First-principles data

| formula | case | method | remark | result |
|---|---|---|---|---|
| atomic H adsorbed on Ir(111) precovered with 1.2 (Cp) per nm² | 1.61 nm² cell | RPBE//rev-vdW-DF2 | the same calculation in rev-vdW-DF2 missed its lab check on clean surfaces | H₂(g)-referenced formation energy -0.35 eV |
| CH₂NCH adsorbate on Pt(111) | - | rev-vdW-DF2 | this method missed its lab check | E_form (ref. CH₄(g), NH₃(g), H₂(g)) 2.36 eV |